When Al(CH3)3 on the (100) surface of rhodium is calculated with rev-vdW-DF2, the shortest bond from adsorbate Al to surface Rh is 2.39 Å, the shortest bond from adsorbate C to surface Rh is 2.16 Å and the longest Al-C bond length within the adsorbate is 2.31 Å.

We ran rev-vdW-DF2 on AlCl3 adsorbed on Al/Rh-terminated RhAl(110) precovered with 3.0 PF3 per nm² (1.01 nm² cell) and found that its shortest bond from adsorbate Al to surface Rh is 2.44 Å, its shortest bond from adsorbate Al to surface Al is 3.09 Å, its shortest bond from adsorbate Cl to surface Al is 2.67 Å, its shortest bond from adsorbate Cl to surface Rh is 2.62 Å and its longest Al-Cl bond length within the adsorbate is 2.28 Å.